Computed values

At the GAM level, the Pd3CuZn(001) surface (Cmcm) (film thickness 8.1 Å) shows a work function Φ of 4.63 eV.
At the PBEsol level, the (10-10) surface of La4AgZn2Al (R-3m) (7.6 Å film) shows a work function Φ of 3.03 eV.
According to WC, the ZrRhAs(010) surface (Pnma) (film thickness 3.9 Å) has a work function Φ of 4.22 eV.
At the r2SCAN level, the AuSnAs(100) surface (C2) (film thickness 13.3 Å) shows a work function Φ of 4.97 eV.
According to r2SCAN, a (100) film of Ba6CaMg (thickness ≈ 10 Å, indexed as {110} in the underlying tetragonal cell, Y substituted for the outermost Ca) has a work function Φ of 2.39 eV.
According to PBEsol, the V2CrMn(110) surface (Fm-3m) (film thickness 4.0 Å) has a work function Φ of 4.68 eV.
At the PBEsol level, the CrRh5(10-10) surface (P-62m) (film thickness 4.0 Å) shows a work function Φ of 4.50 eV.
At the r2SCAN level, the FeCo4Al5(110) surface (P4/mmm) (film thickness 4.0 Å) (remark: doubtful) shows a work function Φ of 4.36 eV.
At the rev-vdW-DF2 level, the (10-10) surface of CaTaN2 (R-3m) (5.4 Å film) shows a work function Φ of 3.80 eV.
According to HSE06, the Hf2Al(100) surface (I4/mcm) (film thickness 16.9 Å) has a work function Φ of 3.21 eV.
At the HSE06 level, the Zr2Rh2In(100) surface (P4/mbm) (film thickness 7.5 Å) shows a work function Φ of 3.50 eV.
At the PBEsol+SOC level, the Co2Ni8Zn(100) surface (C2/m) (film thickness 6.1 Å) shows a work function Φ of 4.60 eV.
At the vdW-DF-cx level, the Y3CoTe(010) surface (P21/m) (film thickness 9.7 Å) shows a work function Φ of 2.49 eV.
According to HSE06, a (11-20) film of Y2C (about 7 Å thick) (remark: doubtful: this k-mesh is coarse for a metal) has a work function Φ of 2.79 eV.
At the r2SCAN level, the (110) surface of Ti2CoGa (P4/mmm) (5.9 Å film) shows a work function Φ of 4.14 eV.
According to HSE06, the NbV4W5(110) surface (P4/mmm) (film thickness 8.7 Å) has a work function Φ of 4.93 eV.
At the HSEsol level, the Fe3Pd5(110) surface (P4/mmm) (film thickness 3.8 Å) shows a work function Φ of 4.72 eV.
According to r2SCAN+SOC, the LaZr8(001) surface (I4/mmm) (film thickness 4.5 Å) has a work function Φ of 3.60 eV.
According to r2SCAN, the CoNiInSb(100) surface (P21) (film thickness 4.9 Å) has a work function Φ of 4.46 eV.
According to LDA, the (10-10) surface of ScAgGe (P-62m) (7.9 Å film) has a work function Φ of 3.96 eV.
According to HSE06, the (100) surface of Sr2Sb (I4/mmm) (12.4 Å film) has a work function Φ of 2.61 eV.
According to PBEsol, the (101) surface of Ba3Ti2O6 (I4/mmm) (3.9 Å film) has a work function Φ of 2.26 eV.
According to LDA, the Al8Si(101) surface (I4/mmm) (film thickness 14.4 Å) has a work function Φ of 4.30 eV.
At the HSE06 level, the PdAg2(001) surface (I4/mmm) (film thickness 17.8 Å) shows a work function Φ of 4.22 eV.